With DFT-r2SCAN, we obtain for inverse Heusler Fe2CoSi an electronic DOS in a window of about ±0.2 eV centered on the Fermi energy of 0.519 states/eV per atom, an average electron speed at the Fermi level of 3.848 10⁵ m/s, a spin polarisation in the vicinity of the Fermi level of -7.31 % and a maximum local spin moment of 2.825 μ_B.
Calculations on AlRh (space group I41/amd) (on the lattice of AlCu) with DFT-HSE06 yield an electronic DOS in a window of about ±0.2 eV centered on the Fermi energy of 0.542 states/eV per atom and an average electron speed at the Fermi level of 5.131 10⁵ m/s.